DFT results

r²SCAN+rVV10 predicts that USbS₄ (P2/m) has a ΔHf of -0.98 eV per atom.